An O-on-F substitution in orthorhombic yttrium trifluoride (site 4c at 0.48 0.25 0.91) was studied in HSE06 hybrid DFT, where its photoluminescence linewidth at room temperature for recombination of a conduction-band electron with the defect in charge state 0 equals 0.85 eV.
Within r2SCAN with HSE06 band edges, a Mn-on-Sn substitution in orthorhombic TiSn₇O₁₆ in Immm (site 2c at 0.5 0.5 0, in the growth that favours it most) is found to have a defect formation energy with EF halfway between the VBM and CBM of 0.39 eV.
The (010) facet of orthorhombic SbO(AsO₄) in P2₁2₁2₁ (top layer O, then OAs, a half-occupied layer of O, O, Sb, O and O, from the bulk band edges) was studied in HSE06 hybrid DFT, where its CBM depth below vacuum equals 8.84 eV.
a (101)-oriented orthorhombic Sr₃V₂H₂O₅ surface in Immm (top layer a half-occupied layer of Sr, then H, Sr and O, from the bulk band edges) was studied in r2SCAN meta-GGA, where its CBM depth below vacuum equals 1.20 eV.
Within r2SCAN meta-GGA, the (10-10) surface of GdAgSi in P-62m (ending in GdAgSi over Ag and, on the other side, ending in Ag over Si) is found to have an averaged surface energy E_surf of 1.44 J/m² and a mean surface stress (fxx + fyy)/2 (tension positive) of 0.7 N/m.
A substitutional Te dopant in diamond-cubic germanium in Fd3̄m was studied in r2SCAN with HSE06 band edges, where its 0–0 transition energy for hole capture starting from charge state +1 equals 0.41 eV, its relaxation energy E_rel (hole capture, initial charge +1) equals 0.09 eV, its PL peak position for radiative hole capture by the +1 charge state equals 0.33 eV and its PL FWHM (300 K, hole capture, initial charge +1) equals 0.16 eV.
A Sb–vacancy defect pair (Sb_Sn–V_Sn) in rutile stannic oxide in P4₂/mnm was studied in r2SCAN meta-GGA (remark: Sb_Sn–v_Sn(+1) can rearrange into a lower defect; the host may rearrange around Sb_Sn–v_Sn(+1); the host may rearrange around Sb_Sn–v_Sn(0); Sb_Sn–v_Sn can rearrange into a lower defect), where its (1+/0) level relative to the valence band maximum equals 0.68 eV.
A neutral C vacancy in cubic Nb₃Al₂C in P4₁32 (C-rich) was studied in r2SCAN meta-GGA, where its formation energy E_f equals 2.00 eV.
An O vacancy in tetragonal La₂Cu₂O₂TeS in P4mm was studied in r2SCAN with HSE06 band edges (remark: further charges may be stable), where its N_unpaired (q = +2) equals 0.00, its N_unpaired (q = +1) equals 1 and its N_unpaired (q = 0) equals 0.00.
A single Cu ↔ Ge site swap in hexagonal Zr₃Cu₄Ge₂ in P6̄2m (charge: 0) was studied in r2SCAN meta-GGA, where its swap energy ΔE_swap for two nearby atoms equals 1.12 eV.
Within PBE0, a C–Ca defect pair (C_O–Ca_Hf) in monoclinic hafnium dioxide in P2₁/c (remark: the host may rearrange around C_O–Ca_Hf(+4); the host may rearrange around C_O(+6); C_O(+6) may not be converged) is found to have a pair binding energy (C_O⁶⁺ + Ca_Hf²⁻ -> (C_O-Ca_Hf)⁴⁺, isolated defects minus complex) of 3.42 eV.
Within r2SCAN+rVV10 with HSE06 band edges, Cs on Tb's site in CsTbZnSe3 in Cmcm (in the growth that favours it most) (remark: further charges may be stable) is found to have a formation energy at the VBM for charge state 0 of 2.90 eV, a formation energy at the VBM for charge state -1 of 3.62 eV and a formation energy at the VBM for charge state -2 of 4.83 eV.